Calculated properties

Task: estimate the DFT (r2SCAN) result for TaMn3 (P3m1).
Answer: G 103 GPa and Young's modulus (Y) 233 GPa